Computed values

Formula & Space group & System & Functional & Remark & ε(+/0) − E$_{v}$ [eV] & E$_{c}$ − ε(+/0) [eV] \\
\hline
K2TiO3 & Cmcm & Nb on Ti's site & r²SCAN with HSE06 band edges & further charges may be stable & 4.16 & 1.03 \\